Crystal & Symmetry & Case & Method & Mass-weighted displacement ΔQ between the charge states (0/-1) [amu^½ Å] & Largest displacement of an atom between the charge states (0/-1) [Å] \\
\hline
monoclinic HfO2 & P21/c & Nb on Hf's site next to a vacancy of O, on the O site with 4 Hf neighbours at a mean 2.20 Å, net spin 1 μB at charge 0 and 2 μB at charge -1 & HISS & 1.52 & 0.10 \\